BaBe$_{3}$O$_{4}$ (P$\bar{6}$2c, No. 190), neutral Be vacancy (4-fold site), supercell of 64 atoms / r2SCAN / M$_{tot}$ per cell: 2 Bohr magnetons / maximum spin magnetic moment on a single atom: 0.260 Bohr magnetons
ordered Cs$_{0.25}$Rb$_{0.75}$H (Pm$\bar{3}$m, No. 221), Ba substitutional on Cs, 1 of 4 replaced / PBE+D3(BJ) (remark: doubtful) / M$_{tot}$ per cell: 0.007 Bohr magnetons / maximum spin magnetic moment on a single atom: 0.001 Bohr magnetons
ordered Ga$_{0.5}$Al$_{1.5}$O$_{3}$ (R$\bar{3}$, No. 148), Pb substitutional on Ga, 1 of 4 replaced / PBEsol / M$_{tot}$ per cell: 0.926 Bohr magnetons / maximum spin magnetic moment on a single atom: 0.236 Bohr magnetons
HfZrS$_{3}$Se (P3m1, No. 156), neutral S vacancy (site 1 of 3), supercell of 24 atoms / r²SCAN+D3(BJ) (remark: doubtful: the moment doesn't fit the electron count, so bands are partly filled on this k-mesh) / M$_{tot}$ per cell: 1.597 Bohr magnetons / maximum spin magnetic moment on a single atom: 0.241 Bohr magnetons
hexagonal Na$_{3}$Sb, neutral Cu at an interstitial site, supercell of 24 atoms / LDA (remark: doubtful) / M$_{tot}$ per cell: 0.000 Bohr magnetons / maximum spin magnetic moment on a single atom: 0.000 Bohr magnetons
Ca$_{3}$AsCl$_{3}$ (Pm$\bar{3}$m, No. 221), O substitutional on Cl, 1 of 12 replaced / r2SCAN (remark: doubtful: the moment doesn't fit the electron count, so bands are partly filled on this k-mesh) / M$_{tot}$ per cell: 0.773 Bohr magnetons / maximum spin magnetic moment on a single atom: 0.073 Bohr magnetons
ZnPS3 (C2/m), neutral Zn-on-P antisite, 30-atom cell / PBE+D3(BJ) / M$_{tot}$ per cell: 0.986 Bohr magnetons / maximum spin magnetic moment on a single atom: 0.112 Bohr magnetons
ordered Mg$_{0.25}$Zn$_{0.75}$O (P3m1, No. 156), Ag substitutional on Mg, 1 of 4 replaced / PW91 / M$_{tot}$ per cell: 1 Bohr magnetons / maximum spin magnetic moment on a single atom: 0.304 Bohr magnetons